## Nb in Fd-3m, (111) surface, 11.0 Å film
WC results
remark: doubtful: it includes the strain energy of another functional's geometry
surface energy: 2.56 J/m2
experiment: Nb (Im-3m): mean surface energy 2.1 J/m² (high temperature, near melting point)

## neodymium nitride (NdN) in Fm-3m, #225, (110) surface, 3.5 Å thick layer
r2SCAN results
surface energy: 1.09 J/m2

## Ru6Pt (10-11) surface in R-3m, #166, 9.3 Å thick layer
HSE06 results
remark: doubtful: it includes the strain energy of another functional's geometry
surface energy: 3.00 J/m2

## CsGeBiBr6 in P312, (11-20) surface, 3.6 Å film
PET-MAD-S 1.6 (machine-learned potential) results
surface energy: 0.15 J/m2

## HfWO4 (100) surface in I41md, #109, 10.2 Å thick layer
r²SCAN+rVV10 results
surface energy: 1.39 J/m2

## Mg2ZnO3 (110) surface in Cmc21, #36, 9.8 Å thick layer
revTPSS results
remark: doubtful: it includes the strain energy of another functional's geometry
surface energy: 1.24 J/m2

## Mg3AuZn2 (110) surface in P4/mmm, #123, 4.7 Å thick layer
BEEF-vdW results
surface energy: 0.73 J/m2

## Ta2Mo (100) surface in C2/m, #12, 8.0 Å thick layer
EAM (force field) results
surface energy: 2.44 J/m2

## Hf3Mn2Pd (110) surface in P4/mmm, #123, 9.0 Å thick layer
HSEsol results
remark: doubtful: it includes the strain energy of another functional's geometry
surface energy: 1.16 J/m2

## Ti3Co2Ga3 (10-10) surface in P-62m, #189, 5.7 Å thick layer
r2SCAN results
surface energy: 2.43 J/m2

## SrAgBiSe3 in P21/m, (010) surface, 10.4 Å film
PET-MAD-S 1.6 (machine-learned potential) results
surface energy: 0.47 J/m2

## Pt5Al (10-10) surface in P-62m, #189, 4.1 Å thick layer
PBEsol results
surface energy: 2.33 J/m2